Simulation summary

Calculations on a magnesium-for-silicon substitution next to antisite silicon on the carbon sublattice in 4H-SiC (ground-state structure at each charge state q) with hybrid DFT (HSE06) (remark: not checked against measurements) yield a hydrostatic strain-induced shift in formation energy for charge state q = -1 at ΔV/V = -1.5%, with E_F at the valence band maximum of 440 meV, a hydrostatic strain-induced shift in formation energy for charge state q = -1 at ΔV/V = +1.5%, with E_F at the valence band maximum of -434 meV, a formation enthalpy change of the defect in charge state -1 with -2% equibiaxial strain in the (001) plane, Fermi energy at the valence-band edge of 1340 meV, a formation enthalpy change of the defect in charge state -1 with +2% equibiaxial strain in the (001) plane, Fermi energy at the valence-band edge of -1468 meV, an E_form(ε = -1%) − E_form(ε = 0), uniaxial σ ∥ [100], q = -1, E_F = E_V, lowest-energy orientation of 206 meV and an E_form(ε = +1%) − E_form(ε = 0), uniaxial σ ∥ [100], q = -1, E_F = E_V, lowest-energy orientation of -316 meV.
Calculations on a chlorine-for-oxygen substitution next to a niobium-for-zirconium substitution in monoclinic ZrO2 (ground-state structure at each charge state q) with hybrid DFT (HSE06) (remark: the supercell may bias an open shell's anisotropy; not checked against measurements) yield a hydrostatic strain-induced shift in formation energy for charge state q = +1 at ΔV/V = -1.5%, with E_F at the valence band maximum of 16 meV, a hydrostatic strain-induced shift in formation energy for charge state q = +1 at ΔV/V = +1.5%, with E_F at the valence band maximum of -69 meV, a formation enthalpy change of the defect in charge state +1 with -2% equibiaxial strain in the (001) plane, Fermi energy at the valence-band edge of 353 meV, a formation enthalpy change of the defect in charge state +1 with +2% equibiaxial strain in the (001) plane, Fermi energy at the valence-band edge of -368 meV, a formation energy change ΔE_form at the VBM for defect charge +1 (uniaxial stress ∥ [100], -1% strain) of -27 meV and a formation energy change ΔE_form at the VBM for defect charge +1 (uniaxial stress ∥ [100], +1% strain) of 15 meV.
With hybrid DFT (HSE06), we obtain for a silicon-for-aluminum substitution next to an yttrium-for-aluminum substitution in AlN (ground-state structure at each charge state q) (remark: not checked against measurements) a hydrostatic strain-induced shift in formation energy for charge state q = +1 at ΔV/V = -1.5%, with E_F at the valence band maximum of 180 meV, a hydrostatic strain-induced shift in formation energy for charge state q = +1 at ΔV/V = +1.5%, with E_F at the valence band maximum of -174 meV, a formation enthalpy change of the defect in charge state +1 with -2% equibiaxial strain in the (001) plane, Fermi energy at the valence-band edge of 280 meV, a formation enthalpy change of the defect in charge state +1 with +2% equibiaxial strain in the (001) plane, Fermi energy at the valence-band edge of -285 meV, an E_form(ε = -1%) − E_form(ε = 0), uniaxial σ ∥ [100], q = +1, E_F = E_V, lowest-energy orientation of 33 meV and an E_form(ε = +1%) − E_form(ε = 0), uniaxial σ ∥ [100], q = +1, E_F = E_V, lowest-energy orientation of -73 meV.
Calculations on a substitutional gold atom next to a substitutional selenium atom in Si (ground-state structure at each charge state q) with hybrid DFT (HSE06) (remark: the spin is unsure) yield a hydrostatic strain-induced shift in formation energy for charge state q = +1 at ΔV/V = -1.5%, with E_F at the valence band maximum of 83 meV, a hydrostatic strain-induced shift in formation energy for charge state q = +1 at ΔV/V = +1.5%, with E_F at the valence band maximum of -83 meV, an E_f(ε) − E_f(0) for charge state q = +1 with E_F at the VBM, biaxial strain ε = -2% in the (001) plane, most favorable orientation of 199 meV, an E_f(ε) − E_f(0) for charge state q = +1 with E_F at the VBM, biaxial strain ε = +2% in the (001) plane, most favorable orientation of 0 meV, an E_form(ε = -1%) − E_form(ε = 0), uniaxial σ ∥ [110], q = +1, E_F = E_V, lowest-energy orientation of 76 meV and an E_form(ε = +1%) − E_form(ε = 0), uniaxial σ ∥ [110], q = +1, E_F = E_V, lowest-energy orientation of -23 meV.
With hybrid DFT (HSE06), we obtain for a zinc-for-aluminum substitution next to a zinc-for-aluminum substitution in corundum (Al2O3) (ground-state structure at each charge state q) (remark: the supercell may bias an open shell's anisotropy; not checked against measurements) a ΔE_f (q = 0) at a hydrostatic volume change ΔV/V_0 = -1.5% of 244 meV, a ΔE_f (q = 0) at a hydrostatic volume change ΔV/V_0 = +1.5% of -248 meV, a formation energy at -2% (001) biaxial strain relative to the unstrained crystal, q = 0 of 475 meV, a formation energy at +2% (001) biaxial strain relative to the unstrained crystal, q = 0 of -557 meV, an E_form(ε = -1%) − E_form(ε = 0), uniaxial σ ∥ [100], q = 0, lowest-energy orientation of 69 meV and an E_form(ε = +1%) − E_form(ε = 0), uniaxial σ ∥ [100], q = 0, lowest-energy orientation of -110 meV.
With hybrid DFT (HSE06), we obtain for Mo on In's site next to interstitial O in bixbyite In2O3 in Ia-3 (in its lowest form at each charge) (remark: the supercell may bias an open shell's anisotropy; not checked against measurements) a ΔE_f (q = 0) at a hydrostatic volume change ΔV/V_0 = -1.5% of 26 meV, a ΔE_f (q = 0) at a hydrostatic volume change ΔV/V_0 = +1.5% of -28 meV, a change in defect formation energy at -2% biaxial strain in the (001) plane, most favorable orientation, charge state 0 of 38 meV, a change in defect formation energy at +2% biaxial strain in the (001) plane, most favorable orientation, charge state 0 of -41 meV, an E_form(ε = -1%) − E_form(ε = 0), uniaxial σ ∥ [110], q = 0, lowest-energy orientation of -38 meV and an E_form(ε = +1%) − E_form(ε = 0), uniaxial σ ∥ [110], q = 0, lowest-energy orientation of -45 meV.
Calculations on a silver-for-zinc substitution next to a nitrogen-for-oxygen substitution in ZnO (ground-state structure at each charge state q) with hybrid DFT (HSE06) (remark: not checked against measurements) yield a hydrostatic strain-induced shift in formation energy for charge state q = -1 at ΔV/V = -1.5%, with E_F at the valence band maximum of 106 meV, a hydrostatic strain-induced shift in formation energy for charge state q = -1 at ΔV/V = +1.5%, with E_F at the valence band maximum of -105 meV, a formation enthalpy change of the defect in charge state -1 with -2% equibiaxial strain in the (001) plane, Fermi energy at the valence-band edge of 195 meV, a formation enthalpy change of the defect in charge state -1 with +2% equibiaxial strain in the (001) plane, Fermi energy at the valence-band edge of -214 meV, an E_form(ε = -1%) − E_form(ε = 0), uniaxial σ ∥ [100], q = -1, E_F = E_V, lowest-energy orientation of 11 meV and an E_form(ε = +1%) − E_form(ε = 0), uniaxial σ ∥ [100], q = -1, E_F = E_V, lowest-energy orientation of -47 meV.
With hybrid DFT (HSE06), we obtain for a nitrogen-for-oxygen substitution next to a nitrogen-for-oxygen substitution in alpha-quartz GeO2 (ground-state structure at each charge state q) (remark: the supercell may bias an open shell's anisotropy; not checked against measurements) a hydrostatic strain-induced shift in formation energy for charge state q = +1 at ΔV/V = -1.5%, with E_F at the valence band maximum of -86 meV, a hydrostatic strain-induced shift in formation energy for charge state q = +1 at ΔV/V = +1.5%, with E_F at the valence band maximum of 90 meV, a formation enthalpy change of the defect in charge state +1 with -2% equibiaxial strain in the (001) plane, Fermi energy at the valence-band edge of -227 meV, a formation enthalpy change of the defect in charge state +1 with +2% equibiaxial strain in the (001) plane, Fermi energy at the valence-band edge of 264 meV, an E_form(ε = -1%) − E_form(ε = 0), uniaxial σ ∥ [100], q = +1, E_F = E_V, lowest-energy orientation of -114 meV and an E_form(ε = +1%) − E_form(ε = 0), uniaxial σ ∥ [100], q = +1, E_F = E_V, lowest-energy orientation of -12 meV.
Calculations on an iodine-for-tellurium substitution in CdTe (ground-state structure at each charge state q) with hybrid DFT (HSE06) (remark: not checked against measurements) yield a hydrostatic strain-induced shift in formation energy for charge state q = +1 at ΔV/V = -1.5%, with E_F at the valence band maximum of 56 meV, a hydrostatic strain-induced shift in formation energy for charge state q = +1 at ΔV/V = +1.5%, with E_F at the valence band maximum of -55 meV, a formation enthalpy change of the defect in charge state +1 with -2% equibiaxial strain in the (001) plane, Fermi energy at the valence-band edge of 102 meV, a formation enthalpy change of the defect in charge state +1 with +2% equibiaxial strain in the (001) plane, Fermi energy at the valence-band edge of 35 meV, a formation energy change ΔE_form at the VBM for defect charge +1 (uniaxial stress ∥ [110], -1% strain) of 52 meV and a formation energy change ΔE_form at the VBM for defect charge +1 (uniaxial stress ∥ [110], +1% strain) of 10 meV.
Calculations on a lanthanum-for-hafnium substitution next to a nitrogen-for-oxygen substitution in HfO2 in Pca2_1 (ground-state structure at each charge state q) with hybrid DFT (HSE06) (remark: not checked against measurements) yield a hydrostatic strain-induced shift in formation energy for charge state q = +2 at ΔV/V = -1.5%, with E_F at the valence band maximum of 324 meV, a hydrostatic strain-induced shift in formation energy for charge state q = +2 at ΔV/V = +1.5%, with E_F at the valence band maximum of -329 meV, a formation enthalpy change of the defect in charge state +2 with -2% equibiaxial strain in the (001) plane, Fermi energy at the valence-band edge of 444 meV, a formation enthalpy change of the defect in charge state +2 with +2% equibiaxial strain in the (001) plane, Fermi energy at the valence-band edge of -439 meV, a formation energy change ΔE_form at the VBM for defect charge +2 (uniaxial stress ∥ [100], -1% strain) of 125 meV and a formation energy change ΔE_form at the VBM for defect charge +2 (uniaxial stress ∥ [100], +1% strain) of -127 meV.
Calculations on an oxygen-for-arsenic substitution next to a silicon-for-gallium substitution in GaAs (ground-state structure at each charge state q) with hybrid DFT (HSE06) yield a hydrostatic strain-induced shift in formation energy for charge state q = +2 at ΔV/V = -1.5%, with E_F at the valence band maximum of -15 meV, a hydrostatic strain-induced shift in formation energy for charge state q = +2 at ΔV/V = +1.5%, with E_F at the valence band maximum of 8 meV, an E_f(ε) − E_f(0) for charge state q = +2 with E_F at the VBM, biaxial strain ε = -2% in the (001) plane, most favorable orientation of -22 meV, an E_f(ε) − E_f(0) for charge state q = +2 with E_F at the VBM, biaxial strain ε = +2% in the (001) plane, most favorable orientation of 197 meV, an E_form(ε = -1%) − E_form(ε = 0), uniaxial σ ∥ [110], q = +2, E_F = E_V, lowest-energy orientation of 27 meV and an E_form(ε = +1%) − E_form(ε = 0), uniaxial σ ∥ [110], q = +2, E_F = E_V, lowest-energy orientation of 39 meV.
With hybrid DFT (HSE06), we obtain for As on N's site next to Be on Ga's site in wurtzite GaN in P63mc (in its lowest form at each charge) (remark: not checked against measurements) a hydrostatic strain-induced shift in formation energy for charge state q = +1 at ΔV/V = -1.5%, with E_F at the valence band maximum of 162 meV, a hydrostatic strain-induced shift in formation energy for charge state q = +1 at ΔV/V = +1.5%, with E_F at the valence band maximum of -170 meV, a formation enthalpy change of the defect in charge state +1 with -2% equibiaxial strain in the (001) plane, Fermi energy at the valence-band edge of 189 meV, a formation enthalpy change of the defect in charge state +1 with +2% equibiaxial strain in the (001) plane, Fermi energy at the valence-band edge of -159 meV, an E_form(ε = -1%) − E_form(ε = 0), uniaxial σ ∥ [100], q = +1, E_F = E_V, lowest-energy orientation of -46 meV and an E_form(ε = +1%) − E_form(ε = 0), uniaxial σ ∥ [100], q = +1, E_F = E_V, lowest-energy orientation of -106 meV.
Calculations on a zirconium-for-silicon substitution next to lithium in an interstitial position in alpha-quartz SiO2 in P3_221 (ground-state structure at each charge state q) with hybrid DFT (HSE06) (remark: the supercell may bias an open shell's anisotropy; not checked against measurements) yield a ΔE_f (q = 0) at a hydrostatic volume change ΔV/V_0 = -1.5% of 146 meV, a ΔE_f (q = 0) at a hydrostatic volume change ΔV/V_0 = +1.5% of -147 meV, an E_form(ε = -1%) − E_form(ε = 0), uniaxial σ ∥ [100], q = 0, lowest-energy orientation of 48 meV and an E_form(ε = +1%) − E_form(ε = 0), uniaxial σ ∥ [100], q = 0, lowest-energy orientation of -160 meV.
Calculations on a zirconium-for-lanthanum substitution next to hydrogen in an interstitial position in hexagonal La2O3 in P-3m1 (ground-state structure at each charge state q) with hybrid DFT (HSE06) (remark: not checked against measurements) yield a ΔE_f (q = 0) at a hydrostatic volume change ΔV/V_0 = -1.5% of 26 meV, a ΔE_f (q = 0) at a hydrostatic volume change ΔV/V_0 = +1.5% of -53 meV, a formation energy at -2% (001) biaxial strain relative to the unstrained crystal, q = 0 of -195 meV, a formation energy at +2% (001) biaxial strain relative to the unstrained crystal, q = 0 of 72 meV, an E_form(ε = -1%) − E_form(ε = 0), uniaxial σ ∥ [100], q = 0, lowest-energy orientation of -34 meV and an E_form(ε = +1%) − E_form(ε = 0), uniaxial σ ∥ [100], q = 0, lowest-energy orientation of -20 meV.
With hybrid DFT (HSE06), we obtain for a lanthanum-for-calcium substitution next to a sodium-for-calcium substitution in fluorite CaF2 (ground-state structure at each charge state q) (remark: the supercell may bias an open shell's anisotropy; not checked against measurements) a hydrostatic strain-induced shift in formation energy for charge state q = -1 at ΔV/V = -1.5%, with E_F at the valence band maximum of 128 meV, a hydrostatic strain-induced shift in formation energy for charge state q = -1 at ΔV/V = +1.5%, with E_F at the valence band maximum of -128 meV, an E_f(ε) − E_f(0) for charge state q = -1 with E_F at the VBM, biaxial strain ε = -2% in the (001) plane, most favorable orientation of 149 meV, an E_f(ε) − E_f(0) for charge state q = -1 with E_F at the VBM, biaxial strain ε = +2% in the (001) plane, most favorable orientation of -417 meV, an E_form(ε = -1%) − E_form(ε = 0), uniaxial σ ∥ [110], q = -1, E_F = E_V, lowest-energy orientation of 18 meV and an E_form(ε = +1%) − E_form(ε = 0), uniaxial σ ∥ [110], q = -1, E_F = E_V, lowest-energy orientation of -59 meV.
With hybrid DFT (HSE06), we obtain for a nitrogen-for-oxygen substitution next to a tin-for-gallium substitution in beta-Ga2O3 (ground-state structure at each charge state q) (remark: the pair may not be bound; not checked against measurements) a hydrostatic strain-induced shift in formation energy for charge state q = +2 at ΔV/V = -1.5%, with E_F at the valence band maximum of 169 meV, a hydrostatic strain-induced shift in formation energy for charge state q = +2 at ΔV/V = +1.5%, with E_F at the valence band maximum of -165 meV, a formation enthalpy change of the defect in charge state +2 with -2% equibiaxial strain in the (001) plane, Fermi energy at the valence-band edge of 643 meV, a formation enthalpy change of the defect in charge state +2 with +2% equibiaxial strain in the (001) plane, Fermi energy at the valence-band edge of -416 meV, a formation energy change ΔE_form at the VBM for defect charge +2 (uniaxial stress ∥ [100], -1% strain) of 132 meV and a formation energy change ΔE_form at the VBM for defect charge +2 (uniaxial stress ∥ [100], +1% strain) of -124 meV.
Calculations on a selenium-for-phosphorus substitution in InP (ground-state structure at each charge state q) with hybrid DFT (HSE06) yield a hydrostatic strain-induced shift in formation energy for charge state q = +1 at ΔV/V = -1.5%, with E_F at the valence band maximum of 57 meV, a hydrostatic strain-induced shift in formation energy for charge state q = +1 at ΔV/V = +1.5%, with E_F at the valence band maximum of -55 meV, a formation enthalpy change of the defect in charge state +1 with -2% equibiaxial strain in the (001) plane, Fermi energy at the valence-band edge of 140 meV, a formation enthalpy change of the defect in charge state +1 with +2% equibiaxial strain in the (001) plane, Fermi energy at the valence-band edge of 53 meV, a formation energy change ΔE_form at the VBM for defect charge +1 (uniaxial stress ∥ [110], -1% strain) of 68 meV and a formation energy change ΔE_form at the VBM for defect charge +1 (uniaxial stress ∥ [110], +1% strain) of 14 meV.
With hybrid DFT (HSE06), we obtain for an aluminum-for-silicon substitution next to hydrogen in an interstitial position in ZrSiO4 in I4_1/amd (ground-state structure at each charge state q) (remark: the pair may not be bound; not checked against measurements) a hydrostatic strain-induced shift in formation energy for charge state q = -2 at ΔV/V = -1.5%, with E_F at the valence band maximum of 187 meV, a hydrostatic strain-induced shift in formation energy for charge state q = -2 at ΔV/V = +1.5%, with E_F at the valence band maximum of -192 meV, a formation enthalpy change of the defect in charge state -2 with -2% equibiaxial strain in the (001) plane, Fermi energy at the valence-band edge of 64 meV, a formation enthalpy change of the defect in charge state -2 with +2% equibiaxial strain in the (001) plane, Fermi energy at the valence-band edge of -71 meV, an E_form(ε = -1%) − E_form(ε = 0), uniaxial σ ∥ [100], q = -2, E_F = E_V, lowest-energy orientation of 2 meV and an E_form(ε = +1%) − E_form(ε = 0), uniaxial σ ∥ [100], q = -2, E_F = E_V, lowest-energy orientation of -28 meV.
With hybrid DFT (HSE06), we obtain for a calcium-for-lanthanum substitution next to hydrogen in an interstitial position in rhombohedral perovskite AlLaO3 (ground-state structure at each charge state q) (remark: rough, as the host's stress is far from linear; the pair may not be bound; not checked against measurements) a hydrostatic strain-induced shift in formation energy for charge state q = -2 at ΔV/V = -1.5%, with E_F at the valence band maximum of 93 meV, a hydrostatic strain-induced shift in formation energy for charge state q = -2 at ΔV/V = +1.5%, with E_F at the valence band maximum of -94 meV, a formation enthalpy change of the defect in charge state -2 with +2% equibiaxial strain in the (001) plane, Fermi energy at the valence-band edge of -272 meV and an E_form(ε = -1%) − E_form(ε = 0), uniaxial σ ∥ [100], q = -2, E_F = E_V, lowest-energy orientation of -189 meV.
With hybrid DFT (HSE06), we obtain for an aluminum-for-silicon substitution next to an aluminum-for-silicon substitution in β-Si3N4 (ground-state structure at each charge state q) (remark: not checked against measurements) a ΔE_f (q = 0) at a hydrostatic volume change ΔV/V_0 = -1.5% of 158 meV, a ΔE_f (q = 0) at a hydrostatic volume change ΔV/V_0 = +1.5% of -165 meV, a formation energy at -2% (001) biaxial strain relative to the unstrained crystal, q = 0 of 538 meV, a formation energy at +2% (001) biaxial strain relative to the unstrained crystal, q = 0 of -669 meV, an E_form(ε = -1%) − E_form(ε = 0), uniaxial σ ∥ [100], q = 0, lowest-energy orientation of 64 meV and an E_form(ε = +1%) − E_form(ε = 0), uniaxial σ ∥ [100], q = 0, lowest-energy orientation of -118 meV.
With hybrid DFT (HSE06), we obtain for an aluminum-for-tin substitution next to an antimony-for-tin substitution in rutile SnO2 (ground-state structure at each charge state q) (remark: the supercell may bias an open shell's anisotropy; not checked against measurements) a hydrostatic strain-induced shift in formation energy for charge state q = +1 at ΔV/V = -1.5%, with E_F at the valence band maximum of -194 meV, a hydrostatic strain-induced shift in formation energy for charge state q = +1 at ΔV/V = +1.5%, with E_F at the valence band maximum of 179 meV, a formation enthalpy change of the defect in charge state +1 with -2% equibiaxial strain in the (001) plane, Fermi energy at the valence-band edge of -292 meV, a formation enthalpy change of the defect in charge state +1 with +2% equibiaxial strain in the (001) plane, Fermi energy at the valence-band edge of 199 meV, an E_form(ε = -1%) − E_form(ε = 0), uniaxial σ ∥ [100], q = +1, E_F = E_V, lowest-energy orientation of -31 meV and an E_form(ε = +1%) − E_form(ε = 0), uniaxial σ ∥ [100], q = +1, E_F = E_V, lowest-energy orientation of 22 meV.
With hybrid DFT (HSE06), we obtain for a chlorine-for-oxygen substitution next to a chlorine-for-oxygen substitution in cuprite Cu2O (ground-state structure at each charge state q) (remark: not checked against measurements) a ΔE_f (q = 0) at a hydrostatic volume change ΔV/V_0 = -1.5% of -38 meV, a ΔE_f (q = 0) at a hydrostatic volume change ΔV/V_0 = +1.5% of 9 meV, a change in defect formation energy at -2% biaxial strain in the (001) plane, most favorable orientation, charge state 0 of -35 meV, a change in defect formation energy at +2% biaxial strain in the (001) plane, most favorable orientation, charge state 0 of -22 meV, an E_form(ε = -1%) − E_form(ε = 0), uniaxial σ ∥ [110], q = 0, lowest-energy orientation of -54 meV and an E_form(ε = +1%) − E_form(ε = 0), uniaxial σ ∥ [110], q = 0, lowest-energy orientation of -37 meV.